Q: What does r2SCAN+SOC give for Y2Pt3Cu (P63/mmc, no. 194)?
A: The near-Fermi-level density of states (DOS, window half-width ≈ 0.4 eV) is 0.417 states/eV per atom.

Q: What does DFT-r2SCAN give for a (10-10) slab of K2NaBi (P63/mmc, no. 194) (d_slab = 14.8 Å)?
A: The surface energy per unit area is 0.52 J m⁻².

Q: What does DFT (LDA) give for a Cd-for-Zn substitution in MgZnSn (Cmc21, no. 36) (1 out of 8)?
A: The near-Fermi-level density of states (DOS, window half-width ≈ 0.4 eV) is 0.275 states/eV per atom.

Q: What does rev-vdW-DF2 give for a (100) slab of HfIr2In (I4/mmm, no. 139) (d_slab = 8.6 Å)?
A: The theoretical band gap Eg is 0.00 eV.